{"compound": "monoclinic Cs₂Rb₃Br₅", "space_group": "C2/m, #12", "system": "Ho_Rb center, site 2a at 0 0 0", "method": "HSE06", "remark": "further charges may be stable; 4f levels left out", "(+2/+1) CTL above the VBM [eV]": 4.35, "(+2/+1) CTL below the CBM [eV]": 0.85}
{"compound": "tetragonal Mg₂Cd₃Se₅", "space_group": "I4̄m2, #119", "system": "In_Cd center, site 4e at 0 0 0.2", "method": "DD-RSH-CAM", "(+1/0) CTL above the VBM [eV]": 2.89, "(+1/0) CTL below the CBM [eV]": 0.03}
{"compound": "trigonal BaAg₂S₂", "space_group": "P3̄m1, #164", "system": "V_S center", "method": "DD-RSH-CAM", "remark": "further charges may be stable", "(+2/0) CTL above the VBM [eV]": 1.40, "(+2/0) CTL below the CBM [eV]": 1.01}
{"compound": "tetragonal aluminum trifluoride", "space_group": "P4/nmm, #129", "system": "Cl_F center, site 8j at 0.12 0.12 0.09", "method": "HSE06", "(+2/+1) CTL above the VBM [eV]": 0.36, "(+2/+1) CTL below the CBM [eV]": 9.66, "(+1/0) CTL above the VBM [eV]": 1.76, "(+1/0) CTL below the CBM [eV]": 8.27}